{"compound": "K", "space_group": "Im-3m", "system": "(111) surface, 7.6 Å film", "method": "DFT-PBE", "surface energy [J/m²]": 0.14, "expt.": "K (bcc, Im-3m): mean surface energy 0.149 J/m²"}
{"compound": "(010)-oriented orthorhombic HfZr2CN2 surface", "space_group": "Imm2, orthorhombic", "system": "4.6 Å film", "method": "DFT (LDA)", "remark": "doubtful: it includes the strain energy of another functional's geometry", "surface energy [J/m²]": 2.09}
{"compound": "(11-20)-oriented hexagonal VMoN2 surface", "space_group": "P63/mmc, hexagonal", "system": "5.6 Å film", "method": "DFT (LDA)", "surface energy [J/m²]": 3.12}
{"compound": "Mg3Sn", "space_group": "P63/mmc", "system": "(0001) surface, 13.0 Å film", "method": "DFT-PBE", "remark": "doubtful: it includes the strain energy of another functional's geometry", "surface energy [J/m²]": 0.54}
{"compound": "(010)-oriented orthorhombic MnNiP surface", "space_group": "Pnma, orthorhombic", "system": "6.9 Å film", "method": "MACE-MPA-0 (machine-learned potential)", "surface energy [J/m²]": 1.78}
{"compound": "(001)-oriented monoclinic PdSb2 surface", "space_group": "C2/c, monoclinic", "system": "12.0 Å film", "method": "DFT-PBEsol", "surface energy [J/m²]": 0.79}
{"compound": "(11-20)-oriented trigonal SrMg2CO surface", "space_group": "P3m1, trigonal", "system": "7.5 Å film", "method": "DFT-PBEsol", "surface energy [J/m²]": 0.87}
{"compound": "beta-cristobalite SiO2", "space_group": "I-42d", "system": "(110) surface, 12.5 Å film", "method": "DFT-r2SCAN", "remark": "doubtful: it includes the strain energy of another functional's geometry", "surface energy [J/m²]": 2.14, "expt.": "SiO2 (amorphous): mean surface energy 0.259 J/m² (296 K, heat of solution)"}
{"compound": "(001)-oriented cubic Na3SbS4 surface", "space_group": "I-43m, cubic", "system": "7.1 Å film", "method": "DFT-PBEsol", "surface energy [J/m²]": 0.25}
{"compound": "(110)-oriented CaF2-type PtAl2 surface", "system": "12.6 Å film", "method": "DFT (LDA)", "remark": "doubtful: it includes the strain energy of another functional's geometry", "surface energy [J/m²]": 1.53}
{"compound": "InTaO2S2", "space_group": "Cmmm", "system": "(100) surface, 10.1 Å film", "method": "SevenNet-l3i5 (machine-learned potential)", "surface energy [J/m²]": 0.81}
{"compound": "(010)-oriented orthorhombic TiPdSi2 surface", "space_group": "Pmc21, orthorhombic", "system": "4.8 Å film", "method": "DFT-PBEsol", "surface energy [J/m²]": 1.45}
{"compound": "L10 NiPt", "space_group": "P4/mmm", "system": "(110) surface, 7.6 Å film", "method": "EAM (force field)", "surface energy [J/m²]": 2.48}
{"compound": "Ge2Sb2Te5", "space_group": "Cm", "system": "(010) surface, 9.0 Å film", "method": "DFT (LDA)", "remark": "doubtful: it includes the strain energy of another functional's geometry", "surface energy [J/m²]": 0.29}
{"compound": "(0001)-oriented rhombohedral Rh2O3 surface", "space_group": "R-3c, rhombohedral", "system": "9.2 Å film", "method": "DFT-r2SCAN", "remark": "doubtful: it includes the strain energy of another functional's geometry", "surface energy [J/m²]": 1.60}
{"compound": "(111)-oriented cubic VPt3 surface", "space_group": "Pm-3m, cubic", "system": "9.1 Å film", "method": "MEAM (force field)", "surface energy [J/m²]": 2.06}